DFT results

(2×1) phase of F-covered Si(001), reaction H2(g) + F* → H* + HF(g) (exchange with a surface group; the two bonds swap partners) at a surface Si atom, A = 2.36 nm² per surface cell / ωB97M-V//r2SCAN+rVV10 with a CCSD(T) cluster correction (remark: not checked against measurements) / activation barrier relative to the adsorbed state: 2.31 eV / energy of the transition state above the separated reactants: 2.23 eV / activation energy of the reverse reaction starting from the adsorbed products: 1.79 eV / energetic span δE, max(E_j − E_i) with state j after state i, desorption included: 2.31 eV
aqueous conversion of [Ce(C2H3O2)2(H2O)6]⁺ (capped square antiprismatic, doublet, ligand bound by 3 carboxyl O) to [Ce(C2H3O2)2(H2O)5]⁺ (tricapped trigonal prismatic, doublet, ligand bound by 4 carboxyl O), balanced by liquid water; ligand, in any protonation state: acetate / r2SCAN-D4/SMD//B3LYP-D4 with no outer waters (remark: not checked against measurements; Ce's f orbital was held fixed, which can move it by several kJ/mol) / standard Gibbs energy change at 25 °C: -1.3 kJ/mol
IrAl(001)/BaTiO3(001)/IrAl(001) capacitor (P4mm film, Ir-terminated electrodes) under short-circuit boundary conditions, 16 cation planes thick, ending in TiO2 below and BaO above, CsCl-type IrAl strained to fit the film, abrupt single-domain model, polarized toward the top interface, planes counted from the interface that the polarization points away from / r2SCAN+rVV10 (remark: not checked against measurements; the electrode is strained by up to 6.2%) / N(E_F) in cation plane 7: 9.8e-06 per eV per cation / N(E_F) in cation plane 8: 1e-07 per eV per cation / N(E_F) in cation plane 9: 4e-06 per eV per cation / N(E_F) in cation plane 10: 1.4e-07 per eV per cation / N(E_F) in cation plane 11: 5e-05 per eV per cation / N(E_F) in cation plane 12: 4.1e-06 per eV per cation
antipolar orthorhombic (Pbca) HfO2 with Ge on 25% of the cation sites, stress-free, one quasi-random Hf24Ge8O64 cell / HSE06 on r2SCAN+rVV10 geometries (remark: not checked against measurements) / computed band gap (counting any defect levels): 4.75 eV
gaseous PtO(OH)⁻, triplet, anion of: hydroxooxoplatinum / ωB97X-D3(BJ) / vibrational zero-point energy: 0.396 eV
the aqueous oxidation of the Si-Si bond of Si(OH)3-SiH3 (a cluster model of silicon) by ClO⁻, 3 further explicit waters, etchant at 1 mol/L, one-step oxidation / LC-ωPBE-D3(BJ)/SMD//B3LYP-D4 (remark: this method missed its lab check; the change with temperature is unreliable) / log10(k_Eyring/s⁻¹) per bond at 80 °C with 1 mol/L etchant: 4.8
4H-SiC (P6_3mc, #186), Mg-on-Si substitution complexed with an As-on-Si substitution, 4H polytype, charge state +1, point group Cs / DFT (r2SCAN) / mean separation of the defect's magnesium atom from 4 neighbouring carbon atoms: 2.097 Å / net spin magnetic moment: 2 μ_B
amorphous InGaZnO4, O atom (bonded to 1 In, 1 Ga and 2 Zn; 3.48 Å from the defect) at an O vacancy (charge 0; the missing O was bonded to 1 In and 3 Ga; nearest metals Ga at 1.8 Å, Ga at 2.3 Å, Ga at 2.3 Å, In at 2.4 Å and Ga at 3.6 Å) / DFT (r2SCAN) (remark: such values missed their lab check; a learned potential made the glass; it may ionize in a larger cell) / ¹⁷O quadrupolar coupling constant C_Q: 3.60 MHz / quadrupole asymmetry parameter η: 0.34
the reaction Ir(cyclo[CCH2CH2CHCHCH2CH2CH])(EtCp)* → Ir(EtCp)* + cyclo[CCH2CH2CHCHCH2CH2CH]* on Ir(211) / rev-vdW-DF2 (remark: this method puts whole depositions too far uphill) / Δ_rE for separately adsorbed species: -0.47 eV
substitutional Al on an Ga site near the amorphous Al2O3/amorphous InGaZnO4 interface, distance from interface 1 into the amorphous InGaZnO4: 0.4 Å / HISS (remark: one site in one model; shallow levels aren't counted) / charge state stable throughout the band gap of amorphous InGaZnO4: 0.00 e
the gas-phase ion-pair formation e⁻ + Ta(NtBu)F2 → Ta(NtBu)F⁺ + F⁻ + e⁻ / r2SCAN-D4//ωB97X-D3(BJ) (remark: not checked against measurements) / thermochemical threshold E_th(0 K): 10.41 eV
gas-phase dissociative ionization e⁻ + AsH(NMe2) → AsH⁺ + NMe2 + 2 e⁻ / CCSD(T)//ωB97X-D3(BJ) (remark: not checked against measurements) / thermochemical threshold E_th(0 K): 11.88 eV